Calculated properties

Within r2SCAN, Tl-site Cd (Cd_Tl) in Li2Tl [Cmcm] (1 in 12) is found to have a lattice constant a of 4.681 Å, a lattice constant b of 10.21 Å, a lattice constant c of 4.739 Å, a mean distance from the doped site to its 14 nearest neighbours of 3.109 Å and a change in volume per atom of -0.302 %. Cu-site Co (Co_Cu) in SrCu2O3 [Cmmm] (8.33% Co) was studied in r2SCAN, where its lattice constant a equals 3.939 Å, its lattice constant b equals 11.50 Å, its lattice constant c equals 3.503 Å and its change in volume per atom equals 0.237 %. Au-site In (In_Au) in Sc2AuAg3 [P4mm] (1 in 4) was studied in r2SCAN, where its lattice constant a equals 3.548 Å, its lattice constant c equals 8.919 Å, its mean distance from the doped site to its 10 nearest neighbours equals 2.965 Å and its change in volume per atom equals 1.241 %. chalcopyrite-type ZnSnSb2 was studied in r2SCAN, where its lattice constant a equals 6.309 Å and its lattice constant c equals 12.67 Å. Experimentally, it has a = 6.28, c = 12.56 Å (chalcopyrite). Within r2SCAN, Mn substituting for Ta in L12 TaCo3 [Pm-3m] (1 in 8) is found to have a lattice constant a of 3.617 Å, a mean distance from the doped site to its 12 nearest neighbours of 2.517 Å and a change in volume per atom of 1.412 %. Pd-site In (In_Pd) (5-fold site) in Y2Pd3PtGe4 [C222] (1 in 9) was studied in r2SCAN, where its lattice constant a equals 6.010 Å, its lattice constant b equals 6.024 Å, its lattice constant c equals 10.37 Å, its mean distance from the doped site to its 5 nearest neighbours equals 2.694 Å and its change in volume per atom equals 2.563 %. C-site N (N_C) in Nb2GaC MAX phase (1 in 8) was studied in r2SCAN, where its lattice constant a equals 3.135 Å, its lattice constant c equals 13.54 Å, its mean distance from the doped site to its 6 nearest neighbours equals 2.178 Å and its change in volume per atom equals -0.259 %. Within r2SCAN, Mg-site Ga (Ga_Mg) in BaMg2FeH8 [P-3m1] (1 in 6) is found to have a lattice constant a of 4.479 Å, a lattice constant c of 6.993 Å, a mean distance from the doped site to its nearest neighbour of 1.713 Å and a change in volume per atom of -1.190 %.